DFT results

crystal & symmetry & system & method & remark & surface formation energy [J/m²] \\
\hline
Hf3C2N & I4/mmm & (110) surface, 4.6 Å film & PBEsol & - & 2.03 \\
BaBrCuO$_2$Sr(11$\bar{2}$0) surface & R3m & 8.2 Å thin film & PBE & - & 0.50 \\
Ga$_4$AlAs$_5$ (gallium aluminum arsenide) & I$\bar{4}$ & (100) face, 18.0 Å thin film & PBEsol & - & 0.99 \\
AsBrCaCd(11$\bar{2}$0) surface & P$\bar{6}$m2 & 4.8 Å thin film & PBE+D3(BJ) & - & 0.21 \\
intermetallic NiRu(101) surface & P4/mmm & 8.5 Å thin film & AM05 & doubtful: it includes the strain energy of another functional's geometry & 2.58 \\
GaPSe4 & I-4 & (100) surface, 12.0 Å film & PBE & - & 0.26 \\
GeSiTi(001) surface & C2/c & 4.4 Å thin film & SevenNet-l3i5 (machine-learned potential) & - & 1.42 \\
Mg$_3$SeTe$_2$(10$\bar{1}$0) surface & P6$_3$mc & 3.9 Å thin film & PBE & - & 0.26 \\
rock salt NTi(001) surface & Fm$\bar{3}$m & 14.9 Å thin film & PET-OMat-S (machine-learned potential) & - & 1.10 \\
B2 AgLi(110) surface & - & 11.2 Å thin film & PBE & - & 0.61 \\
IrO$_2$ (iridium oxide) & P4$_2$/mnm & (100) face, 9.1 Å thin film & BLYP & - & 1.84 \\
intermetallic Mn$_3$Sn(0001) surface & P6$_3$/mmc & 6.5 Å thin film & LDA & doubtful: it includes the strain energy of another functional's geometry & 1.93 \\